Simulation summary

According to DFT (r2SCAN), V₃CP [Cmcm] has a real permittivity ε′ at 633 nm of -2.7 and an ε″(633 nm) of 25.
At the r2SCAN+rVV10 level, HSeF [P1] shows a real permittivity ε′ at 633 nm of 1.8 and an ε″(633 nm) of 14.
According to DFT (r2SCAN), Ni2Si [Pnma] has a real permittivity ε′ at 633 nm of -1.1 and an ε″(633 nm) of 18.
At the DFT (r2SCAN) level, AgPdF₅ [Immm] shows a real permittivity ε′ at 633 nm of 2.7 and an ε″(633 nm) of 5.9.
At the DFT (r2SCAN) level, Ti₄RuZn₃ [P4/mmm] shows a real permittivity ε′ at 633 nm of 0.96 and an ε″(633 nm) of 24.
According to DFT (r2SCAN), MgZr₂Zn₂ [Cmmm] has a real permittivity ε′ at 633 nm of -4.1 and an ε″(633 nm) of 24.
At the DFT (r2SCAN) level, Hf₆RhZn₅ [Immm] shows a real permittivity ε′ at 633 nm of 1.9 and an ε″(633 nm) of 22.
According to DFT (r2SCAN), Hf3GeAs2 [Immm] has a real permittivity ε′ at 633 nm of 6.8 and an ε″(633 nm) of 10.
At the DFT (r2SCAN) level, AgAl₄ [Immm] shows a real permittivity ε′ at 633 nm of -28 and an ε″(633 nm) of 27.
At the DFT (r2SCAN) level, alpha-YAl₃ shows a real permittivity ε′ at 633 nm of 6.1 and an ε″(633 nm) of 29.
According to DFT (r2SCAN), Ca2AgAu3Ge4 [P-4m2] has a real permittivity ε′ at 633 nm of -6.5 and an ε″(633 nm) of 10.
According to DFT (r2SCAN), Li4Ba2GeSi [Pmm2] has a real permittivity ε′ at 633 nm of 9.4 and an ε″(633 nm) of 14.